Formula  Space group  System  Theory  Result
bcc V  -  under uniaxial strain of -1.5% in the [111] direction  r²SCAN  product of resistivity and electron mean free path along the c direction 3.555 10⁻¹⁶ Ω m²; strain energy 0.699 meV per atom; uniaxial tensile stress (negative in compression) -0.425 GPa
LaTiSiGe2  I-4m2  -  r²SCAN  product of resistivity and electron mean free path along the c direction 32.62 10⁻¹⁶ Ω m²
intermetallic Au3Cu2In  P-6m2  -  PBEsol  product of resistivity and electron mean free path along the c direction 12.85 10⁻¹⁶ Ω m²; ν (Hill average) 0.420; longitudinal acoustic velocity (polycrystalline average) 3.439 km/s; polycrystalline transverse sound velocity 1.276 km/s; elastic-constant Debye temperature TD 170.9 K
YPt2Ga3  P6/mmm  -  r²SCAN  product of resistivity and electron mean free path along the c direction 13.87 10⁻¹⁶ Ω m²
B3N2As  P3m1  under 2 GPa  r²SCAN  product of resistivity and electron mean free path along the c direction 51.50 10⁻¹⁶ Ω m²
Pt4GeSi  P4mm  -  PBEsol  product of resistivity and electron mean free path along the c direction 53.05 10⁻¹⁶ Ω m²
ZnIr2Sn2  P-3m1  -  r²SCAN  product of resistivity and electron mean free path along the c direction 23.52 10⁻¹⁶ Ω m²
intermetallic HfZr4Ag  P4/mmm  -  PBEsol  product of resistivity and electron mean free path along the c direction 22.75 10⁻¹⁶ Ω m²; ν (Hill average) 0.338; longitudinal acoustic velocity (polycrystalline average) 4.266 km/s; polycrystalline transverse sound velocity 2.109 km/s; elastic-constant Debye temperature TD 254.9 K
intermetallic Y3CuZn2  P4/mmm  -  r²SCAN  product of resistivity and electron mean free path along the c direction 16.64 10⁻¹⁶ Ω m²
intermetallic AgPdSn  R-3m  -  r²SCAN  product of resistivity and electron mean free path along the c direction 20.26 10⁻¹⁶ Ω m²
LaCuNiP2  I-4m2  -  r²SCAN  product of resistivity and electron mean free path along the c direction 14.83 10⁻¹⁶ Ω m²
intermetallic PdNiAgIn2  P3m1  under 8 GPa  r²SCAN  product of resistivity and electron mean free path along the c direction 9.602 10⁻¹⁶ Ω m²